Relaxed structures from a DFT study of a Si dangling bond (backed by two Si and one Ge) near the interface of SiO2 on Si0.75Ge0.25(110) strained to Si

They can include metastable forms and reference structures, such as a clean host or a free molecule. Learned potentials proposed many of the starting structures, and made any amorphous part.

A reaction's end (Ge24H7O73Si128, charge +1), relaxed in r2SCAN:
232
Lattice="10.8886 0 0 0 11.5491 0 -0.1192 0.8476 31.2664" pbc="T T T"
Si 1.505 4.11 0.534
Si 1.509 0.337 0.591
Si 7.973 2.097 0.621
Si 7.987 6.142 0.605
Si 1.455 7.914 0.627
Si 2.857 6.053 0.68
Si 2.73 9.889 0.685
Si 2.911 2.225 0.764
Si 6.693 8.072 0.825
Si 8.097 9.944 0.79
Si 6.617 0.193 0.86
Si 6.853 4.123 1.027
Si 0.026 0.308 2.492
Si 9.506 2.207 2.474
Si 0.026 4.125 2.45
Si 9.492 6.022 2.474
Ge 0.019 7.957 2.556
Si 9.549 9.934 2.613
Si 4.015 6.077 2.712
Si 3.981 9.911 2.682
Si 5.352 0.247 2.795
Si 4.035 2.168 2.788
Ge 5.399 8.007 2.79
Ge 5.365 4.131 2.85
Si 1.239 0.275 4.541
Si 8.161 2.191 4.477
Si 1.283 4.164 4.493
Si 8.198 6.051 4.503
Si 6.787 0.288 4.628
Si 2.667 6.049 4.613
Si 1.295 7.945 4.607
Ge 2.644 9.902 4.631
Ge 8.195 9.909 4.599
Ge 2.612 2.205 4.655
Si 6.866 4.131 4.678
Si 6.826 7.956 4.669
Si 10.854 0.247 6.511
Ge 9.469 2.172 6.49
Ge -0.02 4.154 6.5
Si 4.08 6.047 6.513
Si 9.497 6.09 6.474
Si 5.456 0.257 6.567
Ge 4.076 2.208 6.599
Si 5.464 4.146 6.567
Si -0.025 7.982 6.551
Si 5.434 7.975 6.57
Si 4.078 9.899 6.562
Si 9.514 9.893 6.582
Ge 8.123 6.064 8.431
Ge 1.344 0.268 8.476
Si 6.789 0.265 8.497
Si 2.699 2.221 8.539
Si 8.123 2.19 8.474
Si 1.335 4.109 8.486
Si 6.776 4.104 8.501
Ge 2.716 6.053 8.482
Si 1.337 7.997 8.48
Si 6.749 8.008 8.526
Si 2.736 9.875 8.503
Si 8.146 9.899 8.5
Si 9.489 2.188 10.399
Si -0.013 4.087 10.414
Si 4.076 6.086 10.438
Ge 9.543 6.063 10.407
Si 0.016 8.02 10.436
Si 9.512 9.9 10.418
Si -0.036 11.82 10.443
Si 4.012 2.202 10.472
Ge 5.415 4.125 10.466
Si 5.429 7.988 10.481
Si 4.035 9.864 10.472
Ge 5.404 11.815 10.452
Si 8.133 2.192 12.328
Si 2.678 2.188 12.401
Si 1.319 4.102 12.357
Si 6.783 4.094 12.42
Ge 2.677 6.065 12.361
Ge 8.133 6.054 12.393
Si 1.308 8.02 12.412
Si 6.744 7.993 12.438
Si 2.707 9.9 12.422
Ge 8.162 9.899 12.391
Si 1.344 11.806 12.365
Si 6.777 11.835 12.407
Si 4.057 2.172 14.311
Ge 9.52 2.217 14.261
Si 5.425 4.073 14.339
Si 0.008 4.152 14.303
Ge 4.101 6.066 14.34
Si 9.53 6.064 14.315
Si 5.419 11.826 14.329
Si -0.028 7.981 14.361
Si 5.426 8.034 14.397
Si 4.032 9.92 14.393
Si 9.487 9.866 14.38
Ge 0.016 11.782 14.355
Si 1.456 4.099 16.162
Ge 8.08 6.054 16.206
Si 2.777 2.168 16.269
Ge 8.202 2.193 16.28
Si 6.741 4.091 16.277
Si 2.727 6.035 16.273
Si 8.08 9.909 16.266
Si 1.352 11.848 16.344
Si 6.756 11.828 16.261
Ge 1.307 7.973 16.37
Si 6.695 8.019 16.39
Si 2.71 9.923 16.381
Si 0.19 4.195 18.082
Si 9.52 5.942 18.065
Si 4.111 2.18 18.223
Si 9.667 2.326 18.191
Si 5.44 4.109 18.248
Si 4.034 5.991 18.213
Si 9.412 9.969 18.178
Si 5.452 11.799 18.219
Si 10.668 7.975 18.261
Si -0.034 11.811 18.275
Si 5.29 7.946 18.366
Si 4.004 9.974 18.385
H 3.183 2.167 19.395
O 8.624 2.754 19.397
O 8.596 5.508 19.367
O 1.048 4.339 19.5
O 6.439 11.741 19.539
O 6.382 4.109 19.61
O 3.101 5.996 19.57
O 8.521 10.098 19.566
O 0.857 11.583 19.642
O 6.107 7.681 19.796
O 3.127 10.266 19.763
Si 7.963 4.131 19.946
Si 1.913 5.342 20.441
Si 0.282 7.927 20.543
Si 7.427 10.865 20.468
Si 1.779 10.647 20.593
O 1.011 6.549 21.026
O 1.08 9.256 21.025
H 9.846 7.961 21.191
Si 6.108 8.2 21.322
O 6.644 9.727 21.314
O 8.277 4.136 21.507
O 8.097 11.896 21.516
O 2.515 4.517 21.682
O 4.625 8.224 21.991
O 1.988 11.465 21.962
O 6.985 7.224 22.297
O 3.133 2.108 22.6
O 4.974 4.005 22.589
Si 3.38 3.699 22.744
Si 7.718 0.848 23.005
O 6.628 2.03 23.005
Si 8.746 4.614 22.954
O 9.196 6.179 23.025
Si 2.114 0.987 23.162
O 9.996 3.739 23.459
Si 8.101 7.289 23.483
O 0.738 1.702 23.636
Si 6.109 3.43 23.607
Si 4.443 8.346 23.596
O 8.415 8.881 23.67
O 9.056 1.291 23.77
O 7.397 4.385 23.844
O 7.033 11.187 23.799
O 3.189 9.273 23.975
Si 10.238 2.302 24.168
O 4.133 6.87 24.213
O 5.809 8.95 24.243
O 2.954 4.062 24.279
Si 7.222 9.728 24.413
O 2.702 11.783 24.479
H 0.388 9.222 24.663
O 0.785 10.074 24.854
O 7.817 6.861 25.047
Si 2.386 10.269 24.967
O 5.367 3.281 25.054
Si 3.921 3.811 25.561
Si 3.623 6.703 25.744
O 10.15 2.541 25.783
O 2.018 6.964 25.847
O 7.565 9.93 25.984
O 10.292 7.169 26.109
O 9.082 4.892 26.328
O 4.021 5.244 26.321
Si 8.817 6.485 26.261
O 3.296 2.7 26.542
O 2.87 10.025 26.505
H 6.617 12.264 26.479
O 4.385 7.846 26.587
Si 9.483 3.449 26.936
Si 0.81 7.054 26.911
Si 6.746 10.904 27.001
Si 4.061 9.267 27.287
O 5.302 10.267 27.264
O 8.138 2.822 27.612
O 8.142 7.029 27.628
O 1.385 1.334 27.784
O 0.873 5.785 27.89
O 1.009 8.327 27.874
Si 2.654 2.311 27.951
O 10.479 3.6 28.211
O 7.479 10.933 28.446
O 9.871 12.063 28.536
O 2.18 3.657 28.729
O 9.677 9.456 28.697
Si 0.791 4.486 28.818
O 3.818 8.849 28.847
O 3.722 1.518 28.888
Si 0.545 12.148 28.946
Si 7.482 3.354 28.985
O 7.373 4.957 29
Si 7.446 6.559 28.987
Si 0.354 9.206 29.038
O 5.958 2.84 29.102
O 5.933 7.132 29.124
O 1.112 10.638 29.121
Si 8.938 10.847 29.075
Si 4.764 8.002 29.848
Si 4.813 2.073 29.927
O 8.341 2.903 30.303
O 8.346 6.998 30.282
O 0.665 1.358 30.378
O 0.542 4.883 30.371
O 0.471 8.53 30.504
O 3.839 6.965 30.695
O 8.876 10.936 30.688
O 5.494 0.903 30.804
O 5.511 9.043 30.836
H 3.554 10.741 30.812
O 4.076 3.128 30.939
H 5.628 5.301 30.872
H 5.283 4.614 31.071

A reaction's end (Ge24H7O73Si128, charge +1), relaxed in r2SCAN:
232
Lattice="10.8886 0 0 0 11.5491 0 -0.1192 0.8476 31.2664" pbc="T T T"
Si 1.497 0.326 0.611
Si 7.945 2.146 0.63
Si 1.468 4.056 0.554
Si 7.981 6.096 0.628
Si 1.474 7.933 0.587
Si 2.753 9.899 0.683
Si 2.908 2.201 0.78
Si 2.772 6.014 0.803
Si 8.082 9.95 0.785
Si 6.622 0.22 0.851
Si 6.716 4.138 0.857
Si 6.718 8.048 0.853
Si 0.01 0.3 2.499
Si 9.49 2.192 2.463
Si 0.001 4.113 2.471
Si 9.499 6.03 2.465
Ge 0.037 7.947 2.542
Si 9.544 9.92 2.605
Si 3.988 9.912 2.691
Si 5.355 0.248 2.787
Si 4.046 2.178 2.795
Ge 5.406 4.117 2.815
Si 4.049 6.058 2.753
Ge 5.406 8.013 2.804
Si 1.238 0.27 4.541
Si 8.161 2.189 4.473
Si 1.285 4.156 4.496
Si 8.206 6.048 4.498
Si 6.79 0.284 4.622
Si 2.662 6.046 4.626
Si 1.301 7.948 4.602
Ge 2.646 9.904 4.635
Ge 8.198 9.901 4.598
Ge 2.614 2.197 4.653
Si 6.864 4.131 4.663
Si 6.831 7.948 4.683
Si 10.854 0.245 6.511
Ge 9.467 2.169 6.486
Ge -0.02 4.149 6.501
Si 4.084 6.042 6.519
Si 9.499 6.088 6.471
Si -0.024 7.98 6.546
Si 5.461 0.254 6.564
Ge 4.08 2.206 6.596
Si 5.472 4.144 6.559
Si 5.435 7.973 6.578
Si 4.082 9.898 6.565
Si 9.515 9.89 6.582
Ge 8.125 6.062 8.429
Ge 1.346 0.268 8.475
Si 6.791 0.264 8.495
Si 2.704 2.219 8.536
Si 8.125 2.189 8.473
Si 1.337 4.106 8.485
Si 6.777 4.102 8.498
Ge 2.717 6.05 8.484
Si 1.339 7.996 8.476
Si 6.751 8.005 8.53
Si 2.738 9.874 8.503
Si 8.147 9.898 8.5
Si 9.49 2.187 10.398
Si -0.012 4.085 10.413
Si 4.079 6.085 10.438
Ge 9.545 6.062 10.404
Si 0.018 8.019 10.432
Si 9.515 9.9 10.416
Si -0.034 11.82 10.442
Si 4.014 2.201 10.471
Ge 5.418 4.124 10.464
Si 5.43 7.987 10.483
Si 4.036 9.863 10.473
Ge 5.407 11.814 10.451
Si 8.135 2.192 12.328
Si 2.68 2.187 12.4
Si 1.32 4.101 12.355
Si 6.785 4.094 12.418
Ge 2.678 6.064 12.36
Ge 8.136 6.053 12.389
Si 1.31 8.02 12.409
Si 6.747 7.993 12.439
Si 2.708 9.9 12.422
Ge 8.164 9.899 12.389
Si 1.345 11.806 12.365
Si 6.779 11.834 12.406
Si 4.058 2.172 14.31
Ge 9.521 2.217 14.261
Si 5.427 4.073 14.338
Si 0.009 4.151 14.301
Ge 4.103 6.066 14.337
Si 9.532 6.064 14.312
Si 5.42 11.826 14.328
Si -0.026 7.981 14.358
Si 5.427 8.034 14.399
Si 4.033 9.921 14.394
Si 9.489 9.867 14.378
Ge 0.017 11.782 14.355
Si 1.459 4.099 16.158
Ge 8.08 6.056 16.201
Si 2.779 2.168 16.269
Ge 8.2 2.193 16.28
Si 6.742 4.093 16.276
Si 2.731 6.034 16.269
Si 8.081 9.91 16.263
Si 1.353 11.849 16.346
Si 6.754 11.827 16.263
Ge 1.313 7.974 16.365
Si 6.695 8.021 16.393
Si 2.714 9.925 16.384
Si 0.189 4.195 18.073
Si 9.522 5.944 18.056
Si 4.112 2.183 18.224
Si 9.665 2.328 18.19
Si 5.443 4.112 18.248
Si 4.035 5.993 18.21
Si 9.412 9.968 18.173
Si 5.451 11.8 18.224
Si 10.673 7.977 18.253
Si -0.037 11.813 18.274
Si 5.29 7.948 18.371
Si 4.001 9.974 18.393
H 3.185 2.171 19.396
O 8.629 2.759 19.401
O 8.597 5.515 19.358
O 1.045 4.34 19.493
O 6.444 11.745 19.541
O 6.386 4.113 19.611
O 3.098 6 19.565
O 8.519 10.088 19.561
O 0.85 11.583 19.646
O 6.101 7.68 19.805
O 3.116 10.258 19.772
Si 7.967 4.139 19.943
Si 1.911 5.342 20.432
Si 0.275 7.921 20.536
Si 7.431 10.862 20.463
Si 1.766 10.643 20.596
O 1.009 6.548 21.022
O 1.058 9.256 21.038
H 9.834 7.949 21.177
Si 6.106 8.206 21.327
O 6.643 9.732 21.316
O 8.287 4.155 21.502
O 8.115 11.882 21.514
O 2.514 4.51 21.668
O 4.623 8.237 22.001
O 1.96 11.453 21.977
O 6.981 7.237 22.31
O 3.133 2.1 22.586
O 4.977 3.996 22.567
Si 3.383 3.694 22.725
Si 7.728 0.846 22.996
O 6.644 2.034 22.976
Si 8.746 4.626 22.954
O 9.192 6.19 23.04
Si 2.114 0.989 23.163
O 9.995 3.744 23.456
Si 8.094 7.297 23.5
O 0.74 1.704 23.645
Si 6.113 3.425 23.586
Si 4.442 8.352 23.605
O 8.407 8.892 23.693
O 9.068 1.286 23.763
O 7.393 4.387 23.835
O 7.035 11.198 23.801
O 3.19 9.281 23.988
Si 10.237 2.311 24.169
O 4.138 6.873 24.215
H 0.36 9.664 24.245
O 2.96 4.059 24.259
O 5.798 8.965 24.264
Si 7.212 9.743 24.429
O 2.697 11.776 24.474
O 5.369 3.258 25.028
O 0.821 9.931 25.043
Si 2.403 10.268 24.999
O 7.791 6.862 25.055
Si 3.926 3.793 25.54
Si 3.605 6.674 25.733
O 10.141 2.545 25.781
O 2.002 6.909 25.823
O 7.539 9.953 26.002
O 10.273 7.14 26.092
O 9.037 4.879 26.329
O 4.034 5.222 26.305
Si 8.799 6.477 26.263
O 3.292 2.682 26.51
O 2.926 10.072 26.531
H 6.44 12.212 26.517
O 4.335 7.814 26.61
Si 9.465 3.445 26.94
Si 0.793 7.062 26.878
Si 6.708 10.877 27.052
Si 4.037 9.224 27.328
O 5.343 10.126 27.432
O 8.138 2.791 27.622
O 8.149 7.05 27.632
O 1.385 1.348 27.778
O 1.016 8.358 27.812
Si 2.659 2.32 27.932
O 0.854 5.83 27.915
O 10.477 3.618 28.198
O 7.499 10.976 28.458
O 9.889 12.075 28.549
O 2.184 3.685 28.681
O 9.69 9.469 28.691
Si 0.79 4.503 28.802
O 3.733 1.527 28.857
O 3.749 8.763 28.891
Si 0.563 12.156 28.947
Si 7.477 3.347 28.989
O 7.417 4.952 28.953
Si 7.481 6.546 28.993
Si 0.371 9.214 28.999
O 5.942 2.869 29.091
O 5.948 7.125 29.104
O 1.133 10.644 29.103
Si 8.956 10.861 29.085
Si 4.819 8.01 29.817
Si 4.8 2.099 29.921
O 8.327 2.897 30.308
O 8.347 7.005 30.294
O 0.689 1.357 30.381
O 0.553 4.872 30.367
O 0.52 8.515 30.456
H 4.418 5.974 30.728
O 3.89 6.811 30.676
O 8.89 10.925 30.698
O 5.493 0.932 30.796
H 3.571 10.777 30.805
O 4.003 3.114 30.91
O 5.458 8.991 30.896
H 5.619 5.01 30.981

A reaction's end (Ge24H7O73Si128, charge +1), relaxed in r2SCAN:
232
Lattice="10.8886 0 0 0 11.5491 0 -0.1192 0.8476 31.2664" pbc="T T T"
Si 1.472 4.143 0.548
Si 1.498 0.306 0.585
Si 7.948 2.151 0.632
Si 7.974 6.105 0.611
Si 1.448 7.914 0.631
Si 2.86 6.06 0.678
Si 2.743 9.877 0.685
Si 6.699 8.048 0.822
Si 8.081 9.938 0.789
Si 6.639 0.216 0.887
Si 2.818 2.232 0.854
Si 6.723 4.141 0.877
Si 0.019 0.313 2.496
Si 9.499 2.205 2.459
Si 0.005 4.134 2.468
Si 9.485 6.038 2.462
Ge 0.017 7.958 2.563
Si 9.543 9.933 2.608
Si 4.02 6.066 2.713
Si 3.986 9.906 2.688
Si 5.353 0.242 2.804
Si 4.064 2.185 2.804
Ge 5.399 4.143 2.825
Ge 5.403 8.003 2.787
Si 1.242 0.274 4.541
Si 8.164 2.197 4.471
Si 1.284 4.17 4.495
Si 8.2 6.053 4.497
Si 6.79 0.294 4.636
Si 2.667 6.056 4.609
Si 1.295 7.95 4.609
Ge 2.646 9.904 4.634
Ge 8.193 9.911 4.599
Ge 2.609 2.207 4.653
Si 6.862 4.135 4.669
Si 6.825 7.957 4.67
Si 10.853 0.25 6.51
Ge 9.469 2.175 6.486
Ge -0.02 4.156 6.501
Si 4.082 6.05 6.51
Si 9.496 6.093 6.469
Si 5.457 0.261 6.572
Ge 4.079 2.213 6.597
Si 5.47 4.151 6.563
Si -0.026 7.984 6.552
Si 5.436 7.978 6.571
Si 4.08 9.903 6.564
Si 9.514 9.895 6.581
Ge 8.125 6.066 8.429
Ge 1.345 0.271 8.474
Si 6.791 0.269 8.499
Si 2.7 2.224 8.536
Si 8.124 2.193 8.473
Si 1.336 4.113 8.486
Si 6.776 4.107 8.5
Ge 2.719 6.055 8.48
Si 1.338 7.999 8.48
Si 6.75 8.01 8.526
Si 2.737 9.878 8.503
Si 8.146 9.902 8.5
Si 9.49 2.191 10.398
Si -0.012 4.09 10.415
Si 4.078 6.088 10.437
Ge 9.544 6.065 10.406
Si 0.018 8.021 10.436
Si 9.514 9.902 10.417
Si -0.034 11.823 10.442
Si 4.013 2.205 10.47
Ge 5.417 4.128 10.465
Si 5.43 7.99 10.481
Si 4.036 9.866 10.472
Ge 5.406 11.818 10.453
Si 8.135 2.194 12.328
Si 2.68 2.19 12.4
Si 1.321 4.104 12.357
Si 6.784 4.096 12.419
Ge 2.679 6.066 12.361
Ge 8.135 6.055 12.392
Si 1.31 8.021 12.412
Si 6.746 7.995 12.438
Si 2.708 9.902 12.421
Ge 8.163 9.901 12.391
Si 1.345 11.808 12.364
Si 6.778 11.836 12.408
Si 4.058 2.173 14.31
Ge 9.522 2.218 14.26
Si 5.427 4.074 14.339
Si 0.01 4.153 14.304
Ge 4.102 6.067 14.34
Si 9.532 6.064 14.315
Si 5.421 11.827 14.33
Si -0.026 7.982 14.361
Si 5.428 8.034 14.398
Si 4.034 9.921 14.393
Si 9.488 9.867 14.38
Ge 0.017 11.783 14.354
Si 1.458 4.099 16.163
Ge 8.083 6.054 16.207
Si 2.778 2.168 16.268
Ge 8.204 2.194 16.28
Si 6.743 4.091 16.276
Si 2.729 6.035 16.274
Si 8.082 9.91 16.267
Si 1.353 11.849 16.344
Si 6.758 11.828 16.262
Ge 1.309 7.973 16.37
Si 6.697 8.019 16.39
Si 2.712 9.924 16.381
Si 0.193 4.194 18.085
Si 9.522 5.94 18.066
Si 4.112 2.18 18.222
Si 9.669 2.326 18.192
Si 5.442 4.108 18.247
Si 4.035 5.99 18.214
Si 9.413 9.969 18.179
Si 5.453 11.798 18.22
Si 10.669 7.975 18.26
Si -0.032 11.811 18.275
Si 5.292 7.945 18.366
Si 4.006 9.972 18.383
H 3.185 2.167 19.394
O 8.626 2.752 19.399
O 8.598 5.507 19.368
O 1.051 4.337 19.504
O 6.438 11.74 19.542
O 6.383 4.107 19.61
O 3.106 5.993 19.574
O 8.523 10.099 19.567
O 0.859 11.583 19.642
O 6.109 7.681 19.796
O 3.128 10.262 19.762
Si 7.963 4.13 19.946
Si 1.916 5.341 20.444
Si 0.282 7.926 20.542
Si 7.427 10.864 20.469
Si 1.781 10.644 20.591
O 1.013 6.549 21.027
O 1.08 9.255 21.027
H 9.845 7.961 21.19
Si 6.11 8.199 21.322
O 6.646 9.726 21.317
O 8.274 4.134 21.508
O 8.097 11.895 21.519
O 2.515 4.519 21.689
O 4.626 8.222 21.992
O 1.994 11.461 21.961
O 6.985 7.222 22.298
O 3.136 2.106 22.597
O 4.975 4.005 22.598
Si 3.38 3.697 22.747
Si 7.719 0.845 23.008
O 6.625 2.026 23.012
Si 8.748 4.612 22.953
O 9.197 6.176 23.025
Si 2.118 0.984 23.159
O 10.001 3.738 23.453
Si 8.101 7.285 23.484
O 0.741 1.699 23.631
Si 6.112 3.428 23.612
Si 4.443 8.343 23.596
O 8.417 8.877 23.672
O 9.057 1.292 23.772
O 7.401 4.38 23.848
O 7.038 11.185 23.805
O 3.19 9.271 23.976
Si 10.242 2.301 24.163
O 4.131 6.867 24.213
O 5.809 8.947 24.243
O 2.954 4.05 24.286
Si 7.223 9.723 24.414
O 2.707 11.785 24.478
H 0.391 9.231 24.633
O 0.786 10.076 24.852
O 7.814 6.857 25.047
Si 2.387 10.27 24.966
O 5.372 3.282 25.061
Si 3.926 3.811 25.565
Si 3.621 6.705 25.744
O 10.162 2.543 25.779
O 2.016 6.963 25.848
O 7.564 9.921 25.988
O 10.29 7.162 26.106
O 9.079 4.888 26.325
O 4.018 5.245 26.324
Si 8.812 6.483 26.264
O 2.866 10.028 26.505
H 6.625 12.261 26.474
O 3.312 2.699 26.558
O 4.382 7.852 26.582
Si 9.485 3.447 26.93
Si 0.805 7.056 26.909
Si 6.745 10.9 26.998
Si 4.058 9.27 27.288
O 5.294 10.28 27.258
O 8.147 2.804 27.606
O 8.143 7.03 27.63
O 1.371 1.337 27.776
Si 2.632 2.316 27.948
O 0.874 5.79 27.894
O 1.002 8.33 27.871
O 10.478 3.602 28.209
O 7.469 10.935 28.45
O 9.862 12.063 28.538
O 2.172 3.659 28.735
O 9.671 9.458 28.698
Si 0.782 4.493 28.821
O 3.817 8.855 28.846
O 3.683 1.511 28.913
O 7.358 4.948 28.944
Si 0.534 12.146 28.941
Si 7.492 3.355 28.973
Si 7.429 6.553 28.982
Si 0.347 9.206 29.037
O 5.959 2.815 29.062
O 5.921 7.141 29.088
O 1.106 10.639 29.115
Si 8.928 10.846 29.079
Si 4.756 7.984 29.84
Si 4.846 2.02 29.87
O 8.319 2.905 30.303
O 8.328 6.98 30.278
O 0.67 1.359 30.371
O 0.533 4.882 30.375
O 0.468 8.534 30.504
O 3.801 6.95 30.661
O 8.869 10.94 30.69
O 5.494 9.011 30.847
H 3.555 10.734 30.803
O 5.455 0.926 30.851
O 4.057 3.187 30.876
H 4.598 4.023 30.973
H 5.603 5.047 31.01

A reaction's end (Ge24H7O73Si128, charge +1), relaxed in r2SCAN:
232
Lattice="10.8886 0 0 0 11.5491 0 -0.1192 0.8476 31.2664" pbc="T T T"
Si 1.518 4.123 0.521
Si 1.508 0.347 0.587
Si 7.959 2.109 0.6
Si 7.985 6.125 0.604
Si 1.466 7.914 0.636
Si 2.922 2.233 0.74
Si 2.881 6.06 0.686
Si 2.729 9.895 0.687
Si 6.706 8.078 0.833
Si 8.105 9.947 0.797
Si 6.62 0.194 0.856
Si 6.91 4.126 1.068
Si 0.035 4.133 2.439
Si 0.025 0.315 2.487
Si 9.498 2.227 2.472
Si 9.499 6.026 2.487
Ge 0.026 7.963 2.563
Si 9.556 9.942 2.618
Si 4.025 6.074 2.723
Si 3.991 9.913 2.677
Si 5.357 0.251 2.794
Si 4.035 2.167 2.776
Ge 5.38 4.12 2.813
Ge 5.408 8.001 2.796
Si 1.24 0.285 4.535
Si 8.161 2.193 4.475
Si 1.285 4.168 4.49
Si 8.203 6.052 4.507
Si 6.788 0.29 4.628
Ge 2.619 2.209 4.648
Si 2.674 6.049 4.618
Si 1.302 7.948 4.611
Ge 2.651 9.904 4.625
Ge 8.198 9.911 4.6
Si 6.873 4.134 4.684
Si 6.829 7.96 4.675
Si 10.859 0.248 6.507
Ge 9.47 2.176 6.489
Ge -0.017 4.155 6.497
Si 4.079 6.05 6.521
Si 9.499 6.092 6.48
Si 5.459 0.26 6.568
Ge 4.076 2.21 6.597
Si 5.462 4.148 6.565
Si -0.022 7.983 6.552
Si 5.436 7.976 6.574
Si 4.08 9.905 6.563
Si 9.517 9.895 6.582
Ge 8.123 6.066 8.435
Ge 1.344 0.272 8.477
Si 6.791 0.268 8.498
Si 2.701 2.224 8.537
Si 8.126 2.191 8.474
Si 1.335 4.111 8.486
Si 6.779 4.106 8.5
Ge 2.715 6.054 8.487
Si 1.337 7.999 8.483
Si 6.749 8.012 8.53
Si 2.737 9.877 8.503
Si 8.149 9.902 8.501
Si 9.489 2.191 10.4
Si -0.013 4.089 10.414
Si 4.076 6.088 10.442
Ge 9.543 6.066 10.412
Si 0.016 8.022 10.438
Si 9.513 9.903 10.42
Si -0.035 11.822 10.444
Si 4.012 2.204 10.472
Ge 5.416 4.127 10.464
Si 5.429 7.99 10.483
Si 4.035 9.867 10.474
Ge 5.405 11.817 10.452
Si 8.133 2.194 12.329
Si 2.678 2.19 12.401
Si 1.319 4.105 12.357
Si 6.783 4.096 12.42
Ge 2.677 6.066 12.364
Ge 8.133 6.056 12.396
Si 1.308 8.022 12.414
Si 6.744 7.996 12.44
Si 2.706 9.903 12.423
Ge 8.162 9.902 12.393
Si 1.343 11.809 12.366
Si 6.776 11.837 12.408
Si 4.056 2.174 14.311
Ge 9.519 2.219 14.263
Si 5.424 4.074 14.339
Si 0.007 4.154 14.302
Ge 4.101 6.069 14.342
Si 9.53 6.066 14.318
Si 5.418 11.828 14.329
Si -0.028 7.983 14.361
Si 5.425 8.036 14.399
Si 4.031 9.922 14.394
Si 9.487 9.869 14.381
Ge 0.015 11.785 14.357
Si 1.456 4.101 16.16
Ge 8.077 6.056 16.207
Si 2.777 2.17 16.269
Ge 8.2 2.195 16.282
Si 6.739 4.093 16.277
Si 2.727 6.037 16.274
Si 8.079 9.912 16.267
Si 6.754 11.83 16.261
Si 1.352 11.851 16.346
Ge 1.307 7.975 16.371
Si 6.693 8.022 16.392
Si 2.711 9.926 16.383
Si 0.187 4.196 18.078
Si 9.517 5.943 18.064
Si 4.11 2.183 18.224
Si 9.665 2.328 18.193
Si 5.439 4.112 18.249
Si 4.032 5.994 18.215
Si 9.413 9.971 18.177
Si 5.452 11.802 18.221
Si 10.666 7.976 18.258
Si -0.034 11.814 18.276
Si 5.289 7.949 18.37
Si 4.003 9.976 18.388
H 3.181 2.169 19.394
O 8.625 2.757 19.4
O 8.597 5.511 19.368
O 1.047 4.34 19.493
O 6.443 11.745 19.537
O 6.383 4.112 19.609
O 3.097 6 19.569
O 8.525 10.103 19.564
O 0.855 11.585 19.643
O 6.108 7.684 19.797
O 3.124 10.269 19.764
Si 7.962 4.134 19.95
Si 1.909 5.342 20.438
Si 0.276 7.925 20.541
Si 7.431 10.87 20.468
Si 1.775 10.646 20.595
O 1.003 6.546 21.023
O 1.077 9.253 21.02
H 9.838 7.961 21.185
Si 6.109 8.206 21.323
O 6.649 9.731 21.312
O 8.273 4.139 21.51
O 8.101 11.9 21.516
O 2.51 4.513 21.675
O 4.623 8.242 21.986
O 1.982 11.457 21.967
O 6.979 7.228 22.301
O 3.128 2.099 22.584
O 4.965 4.001 22.586
Si 3.372 3.69 22.736
Si 7.719 0.85 23.005
O 6.626 2.031 22.998
Si 8.737 4.615 22.96
O 9.188 6.179 23.029
Si 2.109 0.985 23.162
O 9.988 3.74 23.462
Si 8.096 7.291 23.489
O 0.734 1.706 23.628
Si 6.099 3.426 23.605
Si 4.441 8.362 23.591
O 8.414 8.884 23.669
O 9.054 1.293 23.774
O 7.384 4.385 23.846
O 7.033 11.19 23.798
O 3.191 9.289 23.976
Si 10.237 2.303 24.171
O 4.13 6.884 24.2
O 5.809 8.956 24.242
O 2.936 4.043 24.269
Si 7.223 9.732 24.414
O 2.697 11.791 24.483
H 0.376 9.227 24.732
O 0.781 10.088 24.848
O 5.351 3.265 25.047
Si 2.382 10.276 24.974
O 7.816 6.869 25.055
Si 3.905 3.801 25.552
Si 3.619 6.713 25.728
O 10.155 2.537 25.786
O 2.016 6.977 25.832
O 7.57 9.93 25.984
O 10.298 7.17 26.108
O 9.093 4.889 26.301
O 4.017 5.247 26.283
Si 8.824 6.482 26.262
O 2.86 10.019 26.51
H 6.642 12.266 26.497
O 3.28 2.711 26.552
O 4.378 7.844 26.59
Si 9.478 3.452 26.93
Si 0.816 7.042 26.907
Si 6.75 10.9 27.006
O 5.296 10.276 27.238
Si 4.06 9.269 27.29
O 8.128 2.837 27.6
O 8.168 7.003 27.642
O 1.383 1.302 27.776
O 0.9 5.755 27.859
O 1.011 8.301 27.891
Si 2.645 2.288 27.957
O 10.456 3.608 28.218
O 7.474 10.901 28.456
O 9.868 12.039 28.532
H 4.467 5.11 28.559
O 9.678 9.432 28.712
O 2.14 3.607 28.755
Si 0.782 4.478 28.816
O 3.72 1.501 28.887
O 3.83 8.867 28.855
Si 0.542 12.127 28.943
Si 7.465 3.357 28.976
O 7.307 4.956 28.995
Si 7.443 6.555 28.996
Si 0.355 9.184 29.05
O 5.976 2.765 29.077
O 5.975 7.224 29.107
O 1.109 10.618 29.13
Si 8.936 10.826 29.079
H 4.292 5.013 29.27
Si 4.812 2.066 29.927
Si 4.787 8.03 29.858
O 8.344 2.924 30.292
O 8.361 6.966 30.291
O 0.659 1.341 30.375
O 0.545 4.911 30.363
O 0.477 8.515 30.519
O 3.874 7.001 30.724
O 8.88 10.928 30.693
O 5.485 0.893 30.817
H 3.548 10.755 30.81
O 4.074 3.115 30.93
O 5.521 9.077 30.854
